Calculated properties

crystal, space group, functional, formation enthalpy [eV atom⁻¹], observed
Pd2ZrGa, Fm-3m, BLYP, -0.67, -
P-phase NaNbO3, Pbcm, rev-vdW-DF2, -2.65, "formation enthalpy = -1287 kJ/mol, or -2.668 eV/atom (orthorhombic, 298 K)"